Within PBEsol + Landauer transport, Cl at the Σ3 (112)[1-10] symmetric tilt grain boundary (coherent twin) in bcc Mo (substituting for Mo, 8.22 solute atoms per nm²) (remark: the same calculation in r2SCAN missed its lab check on pure metals' clean boundaries; the solute changed the boundary's structure) is found to have a change in specific resistance relative to the clean grain boundary of 0.364 fΩ m², a resistance-area product of 1.01 fΩ m², a ⟨R⟩, average electron reflection probability of 55.5 % and a conductance per area from the Landauer formula of 0.5514 ×10¹⁵ S/m².
Within LAK + Landauer transport, the Si-decorated Σ3(112)/[1-10] STGB in fcc-Cu (substituting for Cu, 6.39 solute atoms per nm²) (remark: the same calculation in r2SCAN missed its lab check on pure metals' clean boundaries; may not be converged) is found to have a change in specific resistance relative to the clean grain boundary of 0.341 fΩ m², a resistance-area product of 0.450 fΩ m², a ⟨R⟩, average electron reflection probability of 33.6 % and a conductance per area from the Landauer formula of 0.7468 ×10¹⁵ S/m².
Within PBEsol + Landauer transport, interstitial C at the asymmetric 86° grain boundary (8 -9 1 5)/(4 -3 -1 -15) in hcp Ru (site ranked 2 of 84 from the most stable by a learned potential, 0.97 solute atoms per nm²) (remark: the same calculation in r2SCAN missed its lab check on pure metals' clean boundaries) is found to have a change in specific resistance relative to the clean grain boundary of -0.003 fΩ m², a resistance-area product of 0.813 fΩ m², a mean electron reflection probability for incidence from the (8 -9 1 5) grain of 54.1 %, a mean electron reflection probability for incidence from the (4 -3 -1 -15) grain of 60.0 % and a conductance per area from the Landauer formula of 0.7015 ×10¹⁵ S/m².